W2Hf2S3Te5 (Pm), at the lattice parameters of W2Mo2S3Te5
functional: r2SCAN+rVV10
density of electronic states g(E) within roughly 0.4 eV on either side of the Fermi level: 0.625 states/eV per atom

ZrPtS4 (P2/m), -0.75% biaxial strain in the (100) plane
functional: LDA
calculated Eg: 0.55 eV

4H-SiC (P63mc), +1% biaxial strain in the (0001) plane, other dimensions held
functional: GGA-PBEsol
average distance from each atom to its closest neighbor: 1.897 angstrom
d_min(Si–first shell): 1.895 angstrom
first-shell Si bond distance (max.): 1.902 angstrom

AlBiFe2O6 (R3), +3% [0001] uniaxial strain, lateral dimensions fixed
functional: GGA-PBEsol
magnetization M: 0.00 μ_B/atom

ordered HgS0.2Se0.8 (R3m), ε_[0001] = -1%, uniaxial
functional: GGA-PBE
ΔE vs. the undeformed cell: 0.496 meV per atom
stress along the uniaxial loading direction (positive for tension): -0.538 GPa

Mo3Mn3Sn2 (Pm)
functional: GGA-PBE
calculated Eg: 0.00 eV

In2Ga2SeTe3 (Pmm2)
functional: GGA-PBE
remark: doubtful: it includes the strain energy of another functional's geometry
ΔEf: -0.27 eV atom⁻¹

NaInO2 (R-3m)
functional: PET-OMat-S (machine-learned potential)
volume: 15.8 Å^3/atom

LaAlO3 (Imma), biaxially strained by +3.6% in the (001) plane, cell otherwise fixed
functional: GGA-PBEsol
ΔE vs. the undeformed cell: 36.91 meV per atom
mean in-plane normal stress in the tension-positive convention: 14.23 GPa

ZrTiCl8 (P2), +1.5% biaxial strain in the (001) plane
functional: PBE+D3(BJ)
ΔE vs. the undeformed cell: 0.821 meV per atom
mean in-plane normal stress in the tension-positive convention: 0.509 GPa

TlReS4 (I41/amd), pressure: 2 GPa
functional: GGA-PBE
remark: doubtful
effective mass of electrons: 0.63 m_e

HfWCrC3 (P3m1)
functional: GGA-PBEsol
density of electronic states g(E) within roughly 0.2 eV on either side of the Fermi level: 0.358 states/eV per atom
spin polarization near the Fermi level: 23.29 %
maximum local spin moment: 1.679 μ_B

Bi2InSbTe6, nanosheet
functional: r2SCAN+D3(BJ)
remark: doubtful: it includes the strain energy of another functional's geometry
ΔEf: -0.19 eV atom⁻¹

Sn5S4Se (C2/m)
functional: SevenNet-l3i5 (machine-learned potential)
bulk modulus: 56 GPa

rhombohedral AgSbTe2
functional: PBEsol+D3(BJ)
remark: doubtful: it includes the strain energy of another functional's geometry
ΔE relative to P4/mmm: -50.19 meV per atom

TiPtSi2 (P21/m)
functional: GGA-PBEsol
cell length a: 5.549 angstrom
unit-cell edge length b: 3.699 angstrom
unit-cell edge length c: 5.959 angstrom
calculated density: 8.123 g/cc
average distance from each atom to its closest neighbor: 2.461 angstrom
conventional unit-cell parameter β: 90.84 deg